r2SCAN+rVV10 gives Cs2HfIBr5 (I4mm) an electron effective mass for density of states calculations of 5.0 m_0, an effective density of states for electrons at T = 300 K of 2.8e+20 per cm³, a splitting between the lowest and second-lowest conduction bands of 0.00 eV, an effective hole mass of 1.2 m_0, an effective hole mass for density of states calculations of 2.3 m_0 and an effective DOS Nv (T = 300 K) of 8.8e+19 per cm³.